DFT results

GaHfSbO6 (P-31c) by r2SCAN+rVV10 -> formation enthalpy -2.50 eV/atom
monoclinic AuTaO<sub>4</sub> (P2/c) by r²SCAN -> formation enthalpy -1.77 eV/atom
As4Te4 (P21/c) by r²SCAN -> formation enthalpy 0.04 eV/atom
monoclinic AuIrO<sub>4</sub> (P2<sub>1</sub>/c) by r²SCAN -> formation enthalpy -0.48 eV/atom